Simulation summary

TaCoPd6 intermetallic (P-6m2, No. 187); PBEsol; formation energy per atom: -0.23 eV per atom
Mg3Ni2PdGa3 intermetallic (P-6, No. 174), -1% uniaxial strain along [11-20]; optPBE-vdW (remark: doubtful: it relaxed to a cell whose proportions differ from the given one's by over 8%); average DOS within approximately ±0.2 eV of the Fermi level: 0.441 states/eV per atom; strain energy per atom: 0.307 meV/atom; uniaxial normal stress (compression negative): -0.561 GPa